18H-SiC: calculated and measured properties

Lattice constant a. Calculations give 3.08 Å with PBEsol. Measurements give 3.073 Å (α, 19-layer), 3.079 Å (19H) and 3.08 Å (19H).

Lattice constant c. Calculations give 45.36 Å with PBEsol. In the lab it is 47.85 Å (19H).